HfZr2TaN4 [P2/m] by DFT (r2SCAN) => density of electronic states g(E) within roughly 0.2 eV on either side of the Fermi level 0.345 states/eV per atom